Calculations on an IrY3O6(10-11) slab (R-3) (outermost layer half a plane of Ir, subsurface O and O, from the bulk band edges) with HSE06 yield an ionization potential of 5.5 eV. Calculations on the (111) surface of Hf3SiO8 (P-43m) (ending in 3 O over O and Hf3Si, from the bulk band edges) with r²SCAN yield an ionization potential of 8.3 eV. With HSE06, we obtain for a NH4BPO4F(210) slab (P213) (outermost layer half a plane of F, subsurface HB2O, from the bulk band edges) an ionization potential of 8.4 eV. With HSE06, we obtain for a SnGeTe2(100) slab (Pnma) (outermost layer half a plane of Te, subsurface Ge, Sn, half a plane of Te, 2 Te, Sn, Ge, Ge, Sn, 2 Te and 2 Te, from the bulk band edges) an ionization potential of 4.9 eV. Calculations on a calcium azide(001) slab (Fddd) (outermost layer half a plane of N, subsurface Ca, from the bulk band edges) with r²SCAN yield an ionization potential of 7.6 eV. With HSE06, we obtain for a W2AgYO8(11-1) slab (C2/m) (outermost layer Ag, subsurface half a plane of O, half a plane of O and O, from the bulk band edges) an ionization potential of 7.0 eV. With r2SCAN+U, we obtain for a MoCaF6(0001) slab (R-3) (outermost layer half a plane of Ca, subsurface 3 F, from the bulk band edges) an ionization potential of 7.7 eV. With r²SCAN, we obtain for the (20-1) surface of Cu2Al2SeS3 (C2) (ending in Cu over S, from the bulk band edges) an ionization potential of 5.4 eV. Calculations on a Magnéli phase trivanadium pentoxide(001) slab (P2/c) (outermost layer half a plane of O, subsurface 2 O, 2 V, 2 O, 2 V, 2 O, 2 V, 2 O, 2 O, 2 O, 2 V and 2 O, from the bulk band edges) with r2SCAN+U yield an ionization potential of 5.1 eV. With HSE06, we obtain for a SnCr2TeO8(100) slab (Cmmm) (outermost layer 2 O, subsurface Cr2SnTeO4, from the bulk band edges) an ionization potential of 7.2 eV. With HSE06, we obtain for the (010) surface of Cs2Al2As2O7 (Imm2) (ending in Cs2O over AlO, from the bulk band edges) an ionization potential of 4.5 eV. Calculations on a NdNaSe2(0001) slab (R-3m) (outermost layer half a plane of Na, subsurface Se, from the bulk band edges) with HSE06 (remark: 4f levels left out) yield an ionization potential of 4.0 eV.